{"compound": "trigonal SnZrTe4", "space_group": "P3m1", "system": "ε_biax = +0.8% in the (0001) plane", "method": "PBE+D3(BJ)", "density of states N(E) averaged over approximately EF ± 0.2 eV [states/eV per atom]": 0.398, "strain energy per atom [meV atom⁻¹]": 0.866, "mean biaxial stress (tension positive) [GPa]": 0.608}
{"compound": "orthorhombic Al2Ti", "space_group": "Cmmm", "system": "+2% [010] uniaxial strain", "method": "WC", "density of states N(E) averaged over approximately EF ± 0.2 eV [states/eV per atom]": 0.450}
{"compound": "Pb2BiTaO6", "space_group": "P4/mmm", "method": "LAK", "density of states N(E) averaged over approximately EF ± 0.2 eV [states/eV per atom]": 0.146}
{"compound": "FeCr2S2Se2", "space_group": "C2/m", "system": "+0.8% biaxial strain in the (001) plane", "method": "vdW-DF-C09", "density of states N(E) averaged over approximately EF ± 0.2 eV [states/eV per atom]": 0.548, "spin polarization near EF [%]": 84.92, "largest atomic spin magnetic moment [μB]": 3.024}
{"compound": "trigonal WRuCN", "space_group": "P3m1", "method": "PBEsol", "density of states N(E) averaged over approximately EF ± 0.2 eV [states/eV per atom]": 0.484}
{"compound": "orthorhombic Ir2RuSc3P3", "space_group": "Amm2", "method": "r2SCAN", "density of states N(E) averaged over approximately EF ± 0.2 eV [states/eV per atom]": 0.457}
{"compound": "monoclinic Nb2SrC2", "space_group": "P2/m", "system": "ε_biax = -2% in the (010) plane", "method": "LDA", "density of states N(E) averaged over approximately EF ± 0.2 eV [states/eV per atom]": 0.456}
{"compound": "beta-ZnNi", "space_group": "Pm-3m", "system": "constrained to the NiMn lattice", "method": "PBEsol", "density of states N(E) averaged over approximately EF ± 0.2 eV [states/eV per atom]": 0.589, "average Fermi velocity [10⁵ m/s]": 4.556, "largest atomic spin magnetic moment [μB]": 0.000, "direction-averaged ωp [eV]": 6.109, "directionally averaged resistivity–mean free path product [10⁻¹⁶ Ω m²]": 7.472}